Computed values

O6 S2 Sr1 (R3), 2D slab, 4 ML / N12-SX / CBM depth below vacuum 1.62 eV
CaTlI3, Cd substituting for Tl in a sheet, 1 in 6 / r²SCAN (remark: doubtful) / CBM depth below vacuum 3.85 eV
Ca1 F4 H2 (Fddd), (010) facet, 5.0-Å-thick slab / GGA-PBEsol / CBM depth below vacuum 1.67 eV
Al2 Bi1 Sb1 (I$\bar{4}$2d), (110) facet, 13.3-Å-thick slab / r2SCAN+rVV10 / CBM depth below vacuum 4.03 eV
Ca1 O6 V2 (C2/c), (001) facet, 8.3-Å-thick slab / r2SCAN+D3(BJ) / CBM depth below vacuum 4.13 eV
AlB2N3, sheet / r²SCAN / CBM depth below vacuum 1.28 eV
Al1 In2 N3 (I$\bar{4}$m2), (100) facet, 8.4-Å-thick slab / r²SCAN / CBM depth below vacuum 4.51 eV
Br5 Sb1 Sr4 (C2/m), (010) facet, 4.6-Å-thick slab / HSE / CBM depth below vacuum 2.40 eV
S2 Sb4 Se1 Te3 (Cm), 2D slab, 2 ML / DFT-LDA (remark: doubtful) / CBM depth below vacuum 5.86 eV
As1 Ca1 Mg2 Sb1 (P3m1), (11$\bar{2}$0) facet, 6.7-Å-thick slab / GGA-PBEsol / CBM depth below vacuum 3.65 eV
K5 Li1 Sb2 (R$\bar{3}$m), (10$\bar{1}$0) facet, 5.1-Å-thick slab / HSE / CBM depth below vacuum 1.60 eV
LaVO4 (I41/a), (001) surface, 8.9 Å film / HSE / CBM depth below vacuum 3.25 eV
In1 P1, (110)-cut slab, slab thickness of about 10 Å / r2SCAN+rVV10 / CBM depth below vacuum 4.13 eV
Hf2Sn2PtSe10 (Cm), sheet, 1 layer / HSE / CBM depth below vacuum 4.68 eV
Mg2 Se3 Te1 Zn2 (Cm), (010) facet, 10.4-Å-thick slab / r2SCAN+D3(BJ) / CBM depth below vacuum 3.27 eV
In3 La2 Te6 Y1 (C2/m), (010) facet, 13.3-Å-thick slab / GGA-PBEsol / CBM depth below vacuum 3.15 eV
Cu2 S3 Si1, (010)-cut slab, around 11 Å in thickness, indices relative to the ordered structure's axes, outermost S exchanged for Se / HSEsol / CBM depth below vacuum 4.06 eV
Be2 Li1 Na1 P2 (P$\bar{3}$m1), (11$\bar{2}$0) facet, 3.6-Å-thick slab / HSEsol / CBM depth below vacuum 2.04 eV
Nb1 O4 Ru1 (P$\bar{4}$2$_1$m), (100) facet, 9.6-Å-thick slab / HISS (remark: doubtful) / CBM depth below vacuum 6.29 eV
wurtzite CdO, (11$\bar{2}$0) facet, 9.1-Å-thick slab / PBEsol+D3 / CBM depth below vacuum 5.28 eV
Cd1 Hg1 Se3 Zn1 (Cm), (010) facet, 8.4-Å-thick slab / r²SCAN / CBM depth below vacuum 4.33 eV
CsYbS2 (R-3m), (11-20) surface, 4.0 Å film / HSE (remark: 4f levels left out) / CBM depth below vacuum 1.74 eV
Ga2NP (Cm), (010) surface, 5.3 Å film / r2SCAN+rVV10 / CBM depth below vacuum 4.22 eV
Cl1 Eu1 F1 (P4/nmm), (100) facet, 4.0-Å-thick slab / HSEsol / CBM depth below vacuum 1.91 eV